DFT results

- Si2O3F2 (Fdd2): DFT-r2SCAN magnetic moment per atom 0.00 Bohr magnetons per atom